Simulation summary

| formula | space group | theory | result |
|---|---|---|---|
| C3H4KN3OS3 | P-1 | r2SCAN+rVV10 | mean Bader basin volume (K) 21.4 Å³; mean Bader basin volume (C) 7.1 Å³; mean Bader basin volume (O) 19.9 Å³; mean Bader basin volume (N) 13.5 Å³; mean Bader basin volume (H) 2.5 Å³; mean Bader basin volume (S) 30.0 Å³ |
| La$_{2}$Co$_{2}$Ni | C2/m | r2SCAN | mean Bader basin volume (La) 22.5 Å³; mean Bader basin volume (Ni) 18.1 Å³; mean Bader basin volume (Co) 17.4 Å³ |
| LaRu$_{2}$CP | Cmcm | r2SCAN | mean Bader basin volume (La) 18.8 Å³; mean Bader basin volume (Ru) 15.9 Å³; mean Bader basin volume (C) 11.5 Å³; mean Bader basin volume (P) 16.0 Å³ |
| Mg4Rh2GaAl | P-6m2 | r2SCAN | mean Bader basin volume (Mg) 6.8 Å³; mean Bader basin volume (Rh) 39.5 Å³; mean Bader basin volume (Ga) 20.8 Å³; mean Bader basin volume (Al) 12.9 Å³ |